crystal, case, method, remark, chemical shift ΔE_b of the fluorine 1s binding energy relative to fluorine bonded to silicon in SiF2 vapour [eV], initial-state component of the F 1s binding energy shift with respect to F bound to Si in gaseous SiF2 [eV], final-state relaxation contribution to the F 1s chemical shift from fluorine bonded to silicon in the free SiF2 molecule [eV]
amorphous HfO2 with 6.7 OH per nm², "F atom (bonded to Si; accepting an H bond from O) of intact adsorbed SiF2, coverage 0.84 per nm²", r²SCAN ΔSCF on r²SCAN+rVV10 geometries, "not checked against measurements; one small patch, and a learned potential made the glass", -2.86, -1.56, -1.30